Computed values

In₂Zr₆N in Fm3̄m | PBEsol (remark: without LO-TO splitting) | ω_max(Γ) 471 1/cm
FePd2Ni5 in I4/mmm | PBEsol (remark: without LO-TO splitting) | ω_max(Γ) 290 1/cm
Mn₂La₂CGe₂ in C2/m | MACE-MPA-0 (machine-learned potential) (remark: without LO-TO splitting) | ω_max(Γ) 646 1/cm
Y3MnAl3Ge2 in P-62m | PBEsol (remark: not the ground state; without LO-TO splitting) | ω_max(Γ) 313 1/cm